Computed values

compound; space group; method; optical dielectric constant; min. optical phonon freq. (Γ point) [cm⁻¹]; highest zone-centre phonon wavenumber with the longitudinal-optical (LO) correction [cm⁻¹]
NdZn3P3; P63/mmc; HSE06 hybrid DFT; 11.40; -17; 355